Calculated properties

At the r2SCAN meta-GGA level, the (221) surface plane of Mn₃Pd₅ in Cmmm (terminated by Mn₃Pd₅ over Mn₃Pd₅) shows a tensile surface stress averaged over directions of 1.2 N/m.